DFT results

According to optPBE-vdW, AgIn2Sr in R-3m has a minimum optical phonon frequency ω_min at the Γ point (imaginary modes negative) of 44.70 cm^-1.